DFT results

[PBE] Sn3N2P2 in Pm: mean radius of the first coordination shell around the tin site = 2.323 Å